DFT results

formula; space group; system; functional; remark; result
RuRh2; I4/mmm; -; MS-PBEl; -; "electronic DOS in a window of about ±0.2 eV centered on the Fermi energy 0.919 states/eV per atom; average v_F 5.716 10⁵ m/s"
trigonal intermetallic Mg3Pd4In2; #164; neutral palladium-on-indium antisite defect, 36-atom cell, chemical potentials of the pure elements; OFR2; doubtful: it includes the strain energy of another functional's geometry; formation enthalpy 0.6 eV
Ba2GeBi2; C2/m; (010) surface, 9.2 Å film; sX-LDA; doubtful; electron affinity 3.4 eV
beta-ytterbium orthoborate; -; gallium atom occupying a boron lattice site, 1 out of 8; DFT-r2SCAN; -; substitutional energy 3.1 eV